Simulation summary

When the (101) facet of La1 O6 Sr1 Ta1 Zn1 [P2_1, no. 4] is calculated with r2SCAN meta-GGA, the E_surf is 1.2 J m-2.

When the (110) surface of GaAlN2 [Pna21] is calculated with r2SCAN meta-GGA, the E_surf is 2.2 J m-2.

When the (001) facet of Ag2 K1 S4 Sb1 [I-42m, no. 121] is calculated with r2SCAN+rVV10, the E_vac − E_VBM is 5.4 eV.

We ran HSE06 hybrid DFT on yttrium zinc sulfide (Y2Zn2S5) [C2/c, no. 15] and found that its calculated bandgap energy is 3.5 eV.

We ran r2SCAN+rVV10 on Bi1 Ca1 Ga1 Mn2 O8 [P2_1/m, no. 11] and found that its shear modulus of elasticity is 55 GPa and its Young's modulus (Y) is 147 GPa.

When hydrogen at an interstitial site (H_i) in Be2 Po1 Te1 [P-4m2, no. 115] is calculated with the study of a defect (r2SCAN, against HSE06's band edges), the defect formation energy at mid-gap under the most favorable growth conditions is 1.69 eV.

When barium bismuth indium oxide (Ba2BiInO6) [C2/m, no. 12] is calculated with HSE06 hybrid DFT, the calculated direct band gap is 1.30 eV and the calculated SOC-corrected band gap is 1.31 eV.

We ran r2SCAN meta-GGA on barium lanthanum oxide (BaLa2O4) [Pnma, no. 62] and found that its density is 6.34 g/cm³, its E_compound − E_competing phases is -13 meV atom⁻¹ and its atomization energy per atom is 6.47 eV/atom.

We ran DFT (PBEsol) on the (100) facet of Hf2 N4 Si1 [Fd-3m, no. 227] and found that its E_surf is 1.5 J m-2.

When the Zr-Cu-Zn compound ZrCu4Zn [F-43m, no. 216] is calculated with r2SCAN meta-GGA, the density is 8.39 g/cm³, the E_compound − E_competing phases is -1 meV atom⁻¹, the atomization energy per atom is 3.97 eV/atom and the N(E_F) is 0.18 per eV per atom.

We ran r2SCAN meta-GGA on yttrium copper antimonide (Y3CuSb3) [P3m1, no. 156] and found that its density is 6.20 g/cm³, its E_compound − E_competing phases is 75 meV atom⁻¹, its atomization energy per atom is 4.54 eV/atom and its N(E_F) is 0.24 per eV per atom.

When zinc indium gallium oxide (ZnInGaO4) [P2/m, no. 10] is calculated with r2SCAN+rVV10, the total magnetic moment per atom is 0.0 μB per atom.

When the (20-21) facet of zirconium indium carbide (Zr4InC2) [P6_3/mmc, no. 194] is calculated with r2SCAN meta-GGA, the electron work function is 3.5 eV.

We ran r2SCAN meta-GGA on actinium protactinium hafnium nitride (AcPaHf2N4) [R-3m, no. 166] and found that its shear modulus of elasticity is 131 GPa and its Young's modulus (Y) is 323 GPa.

We ran r2SCAN+U on Cu2Ti3O7 [P-1] and found that its calculated direct band gap is 1.40 eV.

We ran vdW-DF-cx on F1 Ge1 N1 [P-3m1, no. 164] and found that its enthalpy of formation is -1.0 eV/atom.